Calculated properties

* HfF4 + HCOOH → Hf(HCOO)F3 + HF (gas-phase protonolysis): ωB97M-V//ωB97X-D3(BJ) Eckart transmission coefficient for the highest-energy transition state at 100 °C 1, Eckart transmission coefficient for the highest-energy transition state at 200 °C 1, Eckart transmission coefficient for the highest-energy transition state at 300 °C 1, Eckart transmission coefficient for the highest-energy transition state at 400 °C 1
* ScBr2 + SiH3Br abstraction channel of the gas-phase ScBr3 + SiH3 reaction: ωB97M-V//ωB97X-D3(BJ) Eckart transmission coefficient for the highest-energy transition state at 100 °C 1, Eckart transmission coefficient for the highest-energy transition state at 200 °C 1, Eckart transmission coefficient for the highest-energy transition state at 300 °C 1, Eckart transmission coefficient for the highest-energy transition state at 400 °C 1
* GeCl3 + SiH3Cl abstraction channel of the gas-phase GeCl4 + SiH3 reaction: ωB97M-V//ωB97X-D3(BJ) Eckart transmission coefficient for the highest-energy transition state at 100 °C 1.1, Eckart transmission coefficient for the highest-energy transition state at 200 °C 1.1, Eckart transmission coefficient for the highest-energy transition state at 300 °C 1, Eckart transmission coefficient for the highest-energy transition state at 400 °C 1
* gas-phase ligand exchange Ru(C2H5)Cp(CO)2 + Si2H6 → RuHCp(CO)2 + CH3CH2SiH2SiH3: ωB97M-V//ωB97X-D3(BJ) Eckart transmission coefficient for the highest-energy transition state at 100 °C 1, Eckart transmission coefficient for the highest-energy transition state at 200 °C 1, Eckart transmission coefficient for the highest-energy transition state at 300 °C 1, Eckart transmission coefficient for the highest-energy transition state at 400 °C 1
* gas-phase reaction Al(CH3)3 + SiF(OH)(OSiH3)2 → Al(OSiF(OSiH3)2)(CH3)2 + CH4, second reactant: a molecular model of a silanol beside a fluoride; surface modeled: silica: ωB97M-V//ωB97X-D3(BJ) Eckart transmission coefficient for the highest-energy transition state at 100 °C 1, Eckart transmission coefficient for the highest-energy transition state at 200 °C 1, Eckart transmission coefficient for the highest-energy transition state at 300 °C 1, Eckart transmission coefficient for the highest-energy transition state at 400 °C 1
* the gas-phase oxidative addition Co(CO)3 + Si2H6 → Co(SiH3)2(CO)3: ωB97M-V//ωB97X-D3(BJ) Eckart transmission coefficient for the highest-energy transition state at 100 °C 1, Eckart transmission coefficient for the highest-energy transition state at 200 °C 1, Eckart transmission coefficient for the highest-energy transition state at 300 °C 1, Eckart transmission coefficient for the highest-energy transition state at 400 °C 1
* gas-phase reaction Mo(CO)5 + HOSiH2OSiH2OH → MoH(OSiH2OSiH2OH)(CO)5, second reactant: a molecular model of a pair of neighbouring silanols; surface modeled: silica: ωB97M-V//ωB97X-D3(BJ) Eckart transmission coefficient for the highest-energy transition state at 100 °C 2.8, Eckart transmission coefficient for the highest-energy transition state at 200 °C 1.9, Eckart transmission coefficient for the highest-energy transition state at 300 °C 1.5, Eckart transmission coefficient for the highest-energy transition state at 400 °C 1.4
* MoOF4 + SiH(CH3)3 → MoH(O)F3 + SiF(CH3)3 (gas-phase ligand exchange): ωB97M-V//ωB97X-D3(BJ) Eckart transmission coefficient for the highest-energy transition state at 100 °C 1, Eckart transmission coefficient for the highest-energy transition state at 200 °C 1, Eckart transmission coefficient for the highest-energy transition state at 300 °C 1, Eckart transmission coefficient for the highest-energy transition state at 400 °C 1
* homogeneous gas-phase silylation step TaBr5 + SiH2Cl2 → Ta(SiHCl2)Br4 + HBr: ωB97M-V//ωB97X-D3(BJ) Eckart transmission coefficient for the highest-energy transition state at 100 °C 1.1, Eckart transmission coefficient for the highest-energy transition state at 200 °C 1, Eckart transmission coefficient for the highest-energy transition state at 300 °C 1, Eckart transmission coefficient for the highest-energy transition state at 400 °C 1
* the gas-phase oxidative addition RhCl(CO) + N2H4 → Rh(NH2)2Cl(CO): ωB97M-V//ωB97X-D3(BJ) κ_Eckart at 100 °C for the highest TS on the triplet path 1.9, κ_Eckart at 200 °C for the highest TS on the triplet path 1.4, κ_Eckart at 300 °C for the highest TS on the triplet path 1.3, κ_Eckart at 400 °C for the highest TS on the triplet path 1.2
* gas-phase reaction WF6 + Si(OCH3)(OSiH3)3 → W(CH3O)F5 + SiF(OSiH3)3, second reactant: a molecular model of a methoxy group; surface modeled: silica: ωB97M-V//ωB97X-D3(BJ) Eckart transmission coefficient for the highest-energy transition state at 100 °C 1, Eckart transmission coefficient for the highest-energy transition state at 200 °C 1, Eckart transmission coefficient for the highest-energy transition state at 300 °C 1, Eckart transmission coefficient for the highest-energy transition state at 400 °C 1
* SiHCl3 + HI → SiHCl2I + HCl (gas-phase protonolysis): ωB97M-V//ωB97X-D3(BJ) Eckart transmission coefficient for the highest-energy transition state at 100 °C 1.1, Eckart transmission coefficient for the highest-energy transition state at 200 °C 1.1, Eckart transmission coefficient for the highest-energy transition state at 300 °C 1, Eckart transmission coefficient for the highest-energy transition state at 400 °C 1
* the gas-phase protolysis MoCl5 + HN(CH3)2 → Mo(N(CH3)2)Cl4 + HCl: ωB97M-V//ωB97X-D3(BJ) Eckart transmission coefficient for the highest-energy transition state at 100 °C 1.6, Eckart transmission coefficient for the highest-energy transition state at 200 °C 1.4, Eckart transmission coefficient for the highest-energy transition state at 300 °C 1.2, Eckart transmission coefficient for the highest-energy transition state at 400 °C 1.2
* SiHCl3 + HCOOH → SiCl3OCHO + H2 (gas-phase protonolysis): ωB97M-V//ωB97X-D3(BJ) Eckart transmission coefficient for the highest-energy transition state at 100 °C 1.5, Eckart transmission coefficient for the highest-energy transition state at 200 °C 1.3, Eckart transmission coefficient for the highest-energy transition state at 300 °C 1.2, Eckart transmission coefficient for the highest-energy transition state at 400 °C 1.1
* addition VOCl3(g) + NH3(g) → V(NH2)(OH)Cl3(g): ωB97M-V//ωB97X-D3(BJ) Eckart transmission coefficient for the highest-energy transition state at 100 °C 2.8, Eckart transmission coefficient for the highest-energy transition state at 200 °C 1.8, Eckart transmission coefficient for the highest-energy transition state at 300 °C 1.5, Eckart transmission coefficient for the highest-energy transition state at 400 °C 1.3
* gas-phase oxidative addition of SiH2Cl2 to Mo(CO)5 to form MoH(SiHCl2)(CO)5: ωB97M-V//ωB97X-D3(BJ) (ωB97X-V for some structures) Eckart transmission coefficient for the highest-energy transition state at 100 °C 1, Eckart transmission coefficient for the highest-energy transition state at 200 °C 1, Eckart transmission coefficient for the highest-energy transition state at 300 °C 1, Eckart transmission coefficient for the highest-energy transition state at 400 °C 1